Calculated properties

When a neutral Be monovacancy (V_Be) in BeCdHgTe3 [Cm] (36-atom cell) is calculated with r2SCAN, the theoretical maximum gap around the Fermi energy is 1.134 eV and the theoretical E_LUMO − E_HOMO is 0.000 eV.
We ran HSE12 on a film with its surfaces parallel to the (110) planes of MoP (molybdenum phosphide) (about 8 Å thick, with As for the outermost P) and found that its electronic density of states near the Fermi level (within about 0.2 eV) is 0.476 states/eV per atom.